Simulation summary

At the rev-vdW-DF2 level, CH3C(CH)CH3/Ru(10-15) shows a shortest C–Ru bond length between adsorbate and surface of 2.04 angstrom, a shortest H–Ru bond length between adsorbate and surface of 1.96 angstrom, an intramolecular C–H bond length of the adsorbed species of 1.17 angstrom and a maximum C–C bond distance in the adsorbate of 1.51 angstrom.